compound, symmetry, case, functional, remark, result
amorphous Al2O3 surface bearing 7.2 OH groups per nm², -, "bis(ethylbenzene)molybdenum adsorbed on a full inhibitor layer of acetylacetone (enol) (bound by Hacac + OH* → C5H7O2* + H2O; 3.6 per nm²), surface cell area 1.11 nm²", transition-state theory on HSE06-D3(BJ)//r²SCAN+rVV10, not checked against measurements; crowded by its periodic images; one patch of a glass that a learned potential made; the slab has a lower form; with estimated vibrations, Arrhenius E_des for intact molecular desorption at 250 °C 0.77 eV; log10 of the molecular desorption rate constant in s⁻¹ at 150 °C 9.3; log10 of the molecular desorption rate constant in s⁻¹ at 250 °C 11.1; log10 of the molecular desorption rate constant in s⁻¹ at 350 °C 12.2
otherwise H-terminated Si(110), -, "reaction SiCl3* + H* → SiCl2* + HCl(g) (elimination from an adsorbed fragment; the group's Cl leaves with the other site's H, and its Si atom bonds to that site) at two bonded surface atoms (Ge-SiCl3 and Ge-H), cell area 1.25 nm²", r²SCAN+rVV10, not checked against measurements; the saddle may be that of another motion, reaction barrier 2.67 eV; back-reaction barrier from the surface-bound products 0.49 eV
clean AlN(11-20) surface, -, "reaction Zn (adatom) + Al (top layer) → Zn (top layer) + Al (adatom) (an adatom's exchange into the top layer), 1.07 nm² supercell", HSE06-D3(BJ)//r²SCAN+rVV10, not checked against measurements, ΔE‡ 2.79 eV; backward barrier from an intermediate 0.38 eV
CH3CNCH3 on the mixed aluminum/rhodium-terminated RhAl (110) surface, -, -, optB88-vdW//rev-vdW-DF2, the same calculation in rev-vdW-DF2 missed its lab check, "formation energy relative to CH4(g), NH3(g) and H2(g) 2.30 eV"
NiSi2, #225, "free-standing 0.63 nm diameter [110] nanowire, 9 atoms per unit cell, composition Ni3Si6", r2SCAN meta-GGA, -, DOS at EF 0.321 states/(eV atom)
"hydroxylated monoclinic HfO2(-111), with 2.3 terminal OH and 2.3 bridging OH per nm²", -, "reaction OH* + MeSO3H → O3SMe* + H2O (surface group's replacement), 1.31 nm² cell", r²SCAN+rVV10, not checked against measurements; a more strongly bound state lies off this path, adsorption energy of the reactant before it reacts (negative values mean binding) -0.95 eV
AlN, -, "interstitial silicon atom (Si_i), atoms exchanged with reservoirs of the pure elements", r²SCAN with HSE06 band edges, a lower state may be missing; an unsure finite-size correction; not checked against measurements, defect formation energy with EF halfway between the VBM and CBM 7.79 eV; thermodynamically stable charge state at EF = E_VBM + Eg/2 2 e
the reaction SiHCH2CHCH2* → SiCH2CHCH2* + H* on Si-terminated PtSi(011) (axes b < a < c), -, -, RPBE//rev-vdW-DF2, not checked against measurements, reaction energy for separately adsorbed reactants and products -0.38 eV
amorphous SiO2 surface bearing 4.1 OH groups per nm², -, "reaction O-[C6H15Si]* + Hf(NMe2)4 → O-Hf(NMe2)3* + [C6H15Si]NMe2 (Hf(NMe2)4 = tetrakis(dimethylamido)hafnium) at a full inhibitor layer of butyl(dimethylamino)dimethylsilane (bound by SiMe2(nBu)(NMe2) + H* → SiC6H15* + C2H7N; 2.1 per nm²), surface cell area 1.45 nm²", r²SCAN+rVV10, not checked against measurements; one patch of a glass that a learned potential made; the slab has a lower form, "reaction energy with the products still adsorbed, referenced to the separated reactants 0.54 eV"
bare amorphous InGaZnO4, -, "Si atom (bonded to 3 Cl, and to O of the surface) of intact adsorbed SiHCl3, coverage 0.86 per nm²", PBEsol ΔSCF on r²SCAN+rVV10 geometries, "its lab check passed, but had no case like this; one small patch, and a learned potential made the glass; partly dissociated, with a bond stretched by over 18%; at best metastable, as a reacted form is lower", BE(Si 2p3/2) relative to E_vac of the surface prior to adsorption (single-line experimental calibration) 108.96 eV
N dangling bond (backed by two Si) with O in place of the N near the interface of Si3N4 on Si(001), -, 0.6 Å from interface 2 on the amorphous Si3N4 side, HISS, one site in one model; not checked against measurements, passivation reaction energy (negative if exothermic) exchanging atoms with O2 molecules and N2 molecules (Fermi level at mid-gap of Si) -4.13 eV
hexagonal La2O3, P-3m1, "Cr on La's site, in its lowest form at each charge", HSE06 hybrid DFT, the supercell may bias an open shell's anisotropy; not checked against measurements, "hydrostatic strain-induced shift in formation energy for charge state q = 0 at ΔV/V = -1.5% -44 meV; hydrostatic strain-induced shift in formation energy for charge state q = 0 at ΔV/V = +1.5% 24 meV; E_form(ε_biax = -2%) − E_form(ε_biax = 0), (001) plane, q = 0 -362 meV; strain-induced shift in formation energy for the lowest-energy defect orientation, uniaxial stress along [100], -1% strain, q = 0 -62 meV; strain-induced shift in formation energy for the lowest-energy defect orientation, uniaxial stress along [100], +1% strain, q = 0 -7 meV"
"a 5-atom Bi cluster on Si(111), with one H on each top Si atom", -, unreacted with the surface, r²SCAN+rVV10, this method missed its lab check; the program warned about an electronic state, energy of the heaped or upright form less the flat-lying form -1.06 eV
the reaction C2H4* → 2 CH2* on Al/Ni-terminated NiAl(110), -, -, rev-vdW-DF2, -, "transition-state C–C bond length for the bond being broken 2.22 Å; ν‡ (magnitude of the imaginary frequency, fixed slab) 257 1/cm; net charge on the adsorbate at the saddle point (Bader partitioning) -1.36 e; zero-point energy correction to the forward activation energy -0.14 eV"
"breaking of the Sn-O bond in a cluster model of SnO2, Sn(OH)3-OSn(OH)3, on reaction with HF in the aqueous phase", -, "extra explicit H2O: 4, etchant: 1 mol/L, path: alternative to lowest found, mechanism: metal binds incoming group first", ωB97M-V/SMD//B3LYP-D4, "this method missed its lab check; the metal has fewer neighbors than in many solids, so may react far more easily than its film; the metal may hold too few waters; ωB97M-V's barriers on metals are below measured ones; forms with a further bridge, which can be much lower, were left out", Gibbs energy of activation at 25 °C taken as the largest increase from the reactants or any preceding minimum 59.9 kJ/mol
clean Ge(001)-(2×1) surface, -, "neutral Al atom on Ge's site, 1.28 nm² supercell", r²SCAN+rVV10, this method missed its lab check; may include the trapping of the dopant's carrier, "E_seg, 9th → 1st (outermost) layer (negative if favorable) -0.28 eV; segregation energy from layer 9 to layer 2, negative if favorable 0.06 eV; ΔE_seg (L9 → L3, trough site between dimer rows), <0 favourable -0.19 eV; segregation energy from layer 9 to layer 3 (beneath a dimer row), negative if favorable -0.10 eV; ΔE_seg (L9 → L4, trough site between dimer rows), <0 favourable -0.08 eV; energy change on moving the atom from the ninth to the fourth layer, beneath a dimer row 0.06 eV"
Ru(0001) (clean surface), -, "Cl atom (in Cl3W; bonded to W) of the adsorbed product of the step WCl4* → WCl3* + Cl* (earlier: WCl5 dissociates at its bond to Cl), adsorbate coverage of 0.99 per nm²", PBEsol ΔSCF on r²SCAN+rVV10 geometries, "its lab check passed, but had no case like this; the product may have lower forms", Cl 2p3/2 core-level binding energy relative to EF (calibrated against one experimental peak) 197.98 eV
amorphous Si3N4 surface with 4.3 NH2 nm⁻² and 4.3 NH nm⁻², -, "reaction [C7H5O2]* + Ru(tmm)(CO)3 → [C7H5O2]Ru(tmm)(CO)2* + CO (Ru(tmm)(CO)3 = tricarbonyl(trimethylenemethane)ruthenium) at a full inhibitor layer of benzoic acid (bound by PhCOOH + NH2* → C7H5O2* + NH3; 4.3 per nm²), less one molecule per cell,, supercell area 1.16 nm², p_gas = 10 Pa", transition-state theory on HSE06-D3(BJ)//r²SCAN+rVV10, not checked against measurements; its edge-sharing tetrahedra may be unusually reactive; one patch of a glass that a learned potential made; the slab has a lower form; with estimated vibrations, Arrhenius activation energy for reaction from the adsorbed state (250 °C) 1.96 eV; log10(k/s⁻¹) from the adsorbed state at 250 °C -5.4; log10 of the reverse rate constant in s⁻¹ at 250 °C 10.7; lg of the reactive collision probability at the surface at 250 °C -18.2
the Σ67 (337)[1-10] symmetric tilt grain boundary in fcc Al, -, -, DFT (PBEsol), not checked against measurements; a lower structure may exist; the work of separation may be too high; may depend on the cell's size, W_sep 1.85 J/m²
amorphous Ta2O5 with 4.7 OH per nm², -, "reaction O-H* + MoO2Cl2 → O-MoO2Cl* + HCl at a full inhibitor layer of butanethiol (bound by BuSH + OH* → C4H9S* + H2O; 3.1 per nm²), less one molecule per cell,, 1.27 nm² cell", optB88-vdW//r²SCAN+rVV10, not checked against measurements; one patch of a glass that a learned potential made; the separated products may be too high; the slab has a lower form, ΔEr for non-interacting reactants going to non-interacting products -0.44 eV
W, #223, "vacancy-assisted cobalt migration, on the W sublattice, in a pair with one W vacancy", PBEsol on r²SCAN geometries, -, transition-state cobalt magnetic moment 0.0 μ_B
amorphous In-Ga-Zn-O (In:Ga:Zn = 4:2:3), -, "O atom (bonded to 3 In and 1 Zn; 3.31 Å from the defect) at an O vacancy (charge 0; the missing O was bonded to 4 In; nearest metals In at 2.2 Å, In at 2.2 Å, In at 2.4 Å, In at 2.4 Å and In at 3.1 Å)", r2SCAN meta-GGA, such values missed their lab check; a learned potential made the glass, ¹⁷O quadrupole coupling constant (C_Q) 2.41 MHz; quadrupole asymmetry parameter η 0.18
"ZnO (wurtzite), Be content 50% of cation sites", -, "stress-free, one Zn24Be24O48 SQS, most favourable unconstrained ferroelectric reversal path identified in a cell of 48 f.u.", r2SCAN meta-GGA, not checked against measurements, barrier height for polarization switching 33.9 meV per formula unit
isolated neutral As–I atom pair, -, "lowest-energy state found, ratio of the interatomic potential to the unscreened nuclear repulsion", scalar-relativistic r²SCAN, not checked against measurements, screening function at r = 2.2 Å -0.000156; screening function at r = 2.4 Å -0.000235
Ta ad-cluster of 4 atoms on Ir(111), -, most stable structure that is 3D or stands on the surface, r²SCAN+rVV10, -, "shortest Ta-Ta internuclear distance in the cluster 2.60 Å; distance to the nearest surface Ir atom 2.52 Å; Σq_Bader over the cluster atoms 2.85 e; μ_spin(cluster), Hirshfeld 1.5 μ_B; energy to detach the cluster from the support with its shape held frozen (positive if bound) 16.58 eV"
the reaction SiCl3N(C(CH3)(NCH3))(CH3)* → SiCl2N(C(CH3)(NCH3))(CH3)* + Cl* on Si-terminated IrSi(011) (axes b < a < c), -, -, harmonic transition-state theory on r²SCAN+rVV10//rev-vdW-DF2, "the same calculation in rev-vdW-DF2 missed its lab check on barriers; a lower, chelated state may have been missed; DFT didn't follow the whole path", log10(kf/s⁻¹) at 200 °C 7.1; log10(kf/s⁻¹) at 300 °C 8.1; log10(kf/s⁻¹) at 400 °C 8.7
a-InGaO (In:Ga = 3:1), -, "O atom (bonded to 4 In; 3.71 Å from the defect) at an O vacancy holding one H (charge +1; as H on metal; the missing O was bonded to 3 In and 1 Ga; nearest metals Ga at 1.7 Å, In at 2.2 Å, In at 2.5 Å, Ga at 3.3 Å and In at 3.4 Å)", LAK on r²SCAN geometries, such values missed their lab check; a learned potential made the glass, ¹⁷O quadrupole coupling constant (C_Q) -2.33 MHz
amorphous In-Ga-Zn-O (In:Ga:Zn = 2:1:1), -, "Zn atom (bonded to 5 O; 3.70 Å from the defect) at an O vacancy holding one H (charge -1; as H on metal; the missing O was bonded to 2 In and 1 Ga; nearest metals Ga at 1.5 Å, In at 1.7 Å, In at 2.3 Å, Ga at 3.8 Å and In at 3.9 Å)", r2SCAN meta-GGA, "such values missed their lab check; a learned potential made the glass; metals trap two of the electrons, and in HSE06 such forms are almost never as stable as charge +1", ⁶⁷Zn quadrupolar coupling constant C_Q -10.5 MHz; quadrupole asymmetry parameter η 0.75
the gas-phase ion-pair formation e⁻ + GeH(OH)3 → GeH(OH)2⁺ + OH⁻ + e⁻, -, -, ωB97M-V//ωB97X-D3(BJ), not checked against measurements, thermochemical onset at 0 K 10.20 eV
amorphous In-Ga-Zn-O (In:Ga:Zn = 3:1:1), -, "O atom (bonded to 3 In; 3.98 Å from the defect) at an O vacancy holding one H (charge -1; as H on metal; the missing O was bonded to 2 In and 1 Ga; nearest metals Ga at 1.9 Å, In at 2.2 Å, In at 2.5 Å, In at 3.5 Å and In at 3.7 Å)", r2SCAN meta-GGA, "not checked against measurements; a learned potential made the glass; it may ionize in a larger cell; metals trap two of the electrons, and in HSE06 such forms are almost never as stable as charge +1; without the cell's charged background, about 0.2 eV higher per unit of positive charge; with the core hole its sign may differ", "O 1s XPS binding energy shift (initial-state approximation) referenced to the mean of all O sites in the defect-free film -0.51 eV; initial-state contribution to the O 1s binding energy shift, referenced to the same atom with no defect present 0.02 eV"
Cu, Fm-3m, "randomly placed Cl atoms on Cu sites, 2.9 per 100 lattice sites, atoms at rest, averaged over directions", LDA + Kubo-Greenwood on PBEsol geometries, not checked against measurements, residual electrical resistivity 20.4 micro-ohm cm; ratio of residual resistivity ρ0 to defect content 7.1 μΩ cm per % of sites
2H-WSe2 (P63/mmc) substitutionally doped with vanadium to 3.2×10²⁰ cm⁻³ (2% of the tungsten sites), -, "neutral dopants periodically arranged in the layered bulk, cell fixed to the undoped r2SCAN+rVV10 one, spin-orbit interaction omitted", LAK on r²SCAN+rVV10 geometries, not checked against measurements; the sampled k-points may miss some valleys, Fermi level position below the valence band maximum of the undoped host at the same hole concentration with a jellium background 0.207 eV